Simulation summary

compound, system, functional, remark, NQCC C_Q for ¹⁷O [MHz]
a-InGaZnO4 obtained at a quenching rate of 3 K ps⁻¹, "O atom (bonded to 1 In, 1 Ga and 1 Zn at 1.83 to 2.14 Å), pristine, quenched model 1", HSE06 on r²SCAN geometries, such values missed their lab check; a learned potential made the glass, 5.71